With r2SCAN+rVV10, we obtain for Bi(0001)/monolayer GeS a work of separation without relaxation of 0.349 J/m2, a monolayer–substrate separation of 3.087 angstrom, a contact work function of 4.151 eV and a VL shift on addition of the two-dimensional layer of 0.166 eV.

With DFT (r2SCAN), we obtain for a film of VCoSi on Ge(001) a specific interface energy γi of 1.74 J/m2.

With r2SCAN+rVV10, we obtain for a film of MgAl₂Se₄(0001) on SrY₂O₄(001) a work of separation per unit area of 0.35 J/m2, a closest atomic contact across the interface of 3.09 angstrom and an interface dipole potential step ΔV of 0.04 eV.

Calculations on crystalline Nb₃ZrC₄/a-ZrO₂, interfacial oxygen 2 nm⁻² with DFT (r2SCAN) (remark: a learned potential made the glass) yield a separated-electrode WF of 4.777 eV and an ideal work of separation with unrelaxed surfaces of 3.777 J/m2.

Calculations on Ga in place of Si at the interface of SiO2 on Si(111), graded model (1.95×10¹⁴ per cm²) with DFT (r2SCAN) (remark: energies inside the insulator are largely the cost of charging the slab; an idealized interface; this method failed its lab check) yield an energy of an interstitial in SiO₂ away from the interface, relative to the main interface site of 1.77 eV.

With a dielectric-dependent hybrid + spin-orbit coupling, we obtain for the PbHfO₃/PbZr₀.₇₅Sn₀.₂₅O₃ interface (substrate: PbZr₀.₇₅Sn₀.₂₅O₃(001)) (remark: this method failed a lab check: barrier for electrons) a conduction band offset ΔEc (positive if lower in the first layer) of 0.119 eV.

Calculations on a film of TiTe on ZnO(0001̄) with DFT (r2SCAN) yield a specific interface energy γi of -4.00 J/m2.

With hybrid DFT (HSE06), we obtain for Al- or Ga-site B at the Al₀.₂₅Ga₀.₇₅As-on-GaAs(001) interface (1.56×10¹⁴ per cm²) a segregation energy from bulk GaAs of -0.02 eV, a segregation energy from bulk Al₀.₂₅Ga₀.₇₅As of 0.00 eV, an E(dopant in Al₀.₂₅Ga₀.₇₅As) − E(dopant in GaAs) of -0.02 eV and a shift of the VBO and CBO (Al₀.₂₅Ga₀.₇₅As − GaAs) of 0.00 eV.

Calculations on R-3m SrCN2(01-12) on P-3m1 SnSe2(0001) with r2SCAN+rVV10 yield a work of separation per unit area of 0.31 J/m2, a closest atomic contact across the interface of 3.17 angstrom and an interface dipole potential step ΔV of -0.68 eV.

With dielectric-dependent PBE0, we obtain for amorphous Zn0.6Al0.4O1.2 on GaN (remark: a learned potential made the glass) a calculated Eg,ins of 4.736 eV.

With DFT (r2SCAN), we obtain for crystalline Ti3NbN4 on amorphous HfO2 (remark: a learned potential made the glass; this method failed its lab check) an effective gate work function φm,eff of 3.779 eV.

Calculations on CuInSe₂(103)/AgGaSe₂(103), fit 2 with r2SCAN+rVV10 with dielectric-dependent hybrid r2SCAN band edges (remark: not checked against measurements) yield a valence band offset ΔEv (positive if lower in the substrate) of 0.43 eV and a conduction band offset ΔEc (positive if lower in the substrate) of -0.40 eV.

Calculations on largely disordered Pt₃Zr/a-ZrO₂, interfacial oxygen 7 nm⁻² with DFT (r2SCAN) (remark: a learned potential made the glass; this method failed its lab check) yield an effective gate work function φm,eff of 5.111 eV.

With r2SCAN+rVV10, we obtain for a film of HfC(100) on Fe₃Al₂Si₃(001) a closest atomic contact across the interface of 1.84 angstrom and an interface dipole potential step ΔV of -0.31 eV.

Calculations on a film of Ta₅Si₃ on Si(001), with interfacial Sb with DFT (r2SCAN) yield a specific interface energy γi of 1.64 J/m2.

With r2SCAN+rVV10, we obtain for a film of MoSi₂(001) on PtF₄(110) (remark: this method failed a lab check: work of separation) a work of separation per unit area of 3.23 J/m2.

With r2SCAN with HSE06 band edges, we obtain for a film of HfW₂ on SiGe(110) (remark: this method failed its lab check) an n-type Schottky barrier of 0.50 eV and a p-type Schottky barrier of 0.53 eV.

With r2SCAN+rVV10, we obtain for a film of HoHg(111) on Li₂O(111) a closest atomic contact across the interface of 2.18 angstrom and an interface dipole potential step ΔV of 2.42 eV.

With DFT (r2SCAN), we obtain for a film of PtBi on ZnO(0001̄) a specific interface energy γi of 1.17 J/m2.

Calculations on a film of Nb₂O₅(100) on Bi₂O₂Te(112) with r2SCAN+rVV10 yield a work of separation per unit area of 0.45 J/m2, a closest atomic contact across the interface of 2.36 angstrom and an interface dipole potential step ΔV of 0.60 eV.

With r2SCAN+rVV10, we obtain for a film of epitaxial HfO₂ on Si(001), with 4 added O atoms (remark: carriers leaked into the film; not checked against measurements) an out-of-plane electronic dielectric constant of the film of 4.52.

With r2SCAN with HSE06 band edges, we obtain for a film of Ta₂Ni on AlN(101̄0) (remark: this method failed its lab check) an n-type Schottky barrier of 2.53 eV and a p-type Schottky barrier of 3.08 eV.

With r2SCAN+rVV10 with HSE06 band edges, we obtain for Pm-3m SrZrO3(100) on Fm-3m CoO(100) a valence band offset ΔEv (positive if lower in the substrate) of -1.51 eV and a conduction band offset ΔEc (positive if lower in the substrate) of -0.27 eV.

With a dielectric-dependent hybrid + spin-orbit coupling, we obtain for KTa0.75Nb0.25O3/La0.5Bi0.5ScO3 on La0.5Bi0.5ScO3(001) a valence band offset ΔEv (positive if lower in the second layer) of -0.696 eV, a calculated band gap Eg of the first layer of 3.347 eV and a calculated band gap Eg of the second layer of 3.841 eV.

With r2SCAN+rVV10, we obtain for a film of SiGe(110) on Pb₂ZrTiO₆(110) [perovskite (100)] a work of separation per unit area of 1.27 J/m2, a closest atomic contact across the interface of 1.65 angstrom and an interface dipole potential step ΔV of 1.80 eV.

With r2SCAN with HSE06 band edges, we obtain for a film of Nb on H-terminated diamond(110) (remark: this method failed its lab check) an n-type Schottky barrier of 4.69 eV and a p-type Schottky barrier of 0.60 eV.

With r2SCAN+rVV10, we obtain for monolayer MoSSe (Se side down) on Nb2CS2 a work of separation without relaxation of 0.375 J/m2, a monolayer–substrate separation of 3.198 angstrom, a contact work function of 5.783 eV and a VL shift on addition of the two-dimensional layer of 0.316 eV.

With r2SCAN+rVV10 with HSE06 band edges, we obtain for P6/mmm LaGa2(10-11) on P63/mmc BaAgP(10-12) (remark: this method failed a lab check: a barrier's change between two metals on one substrate) an n-type Schottky barrier of 0.34 eV and a p-type Schottky barrier of 0.39 eV.

With r2SCAN+rVV10, we obtain for Ta₃N₅(011) (pseudobrookite type) with a TiAl(101) overlayer an equilibrium interfacial distance d0 of 1.00 angstrom.

Calculations on a-Al₂O₃/InGaAs₂ with r2SCAN with hybrid band edges, after melting in r2SCAN (remark: this method failed its lab check) yield a conduction-band offset ΔEc (insulator relative to the semiconductor) of 2.981 eV and a valence-band offset ΔEv (hole barrier) of 3.748 eV.

With r2SCAN with HSE06 band edges, we obtain for crystalline ScTa on amorphous Al2O3 with 2 O/nm² between them (remark: a learned potential made the glass; doubtful) a p-type Schottky barrier of 5.072 eV.

Calculations on amorphous SiO₂/largely crystalline HfO₂ with a layer of La-Tm oxide containing 50% La and 50% Tm with DFT (r2SCAN) (remark: a learned potential made the glass) yield a ΔVt of -0.441 V, a thickness added by the inserted layer of 2.691 angstrom and a formation energy per cation from the crystalline oxide of -0.215 eV.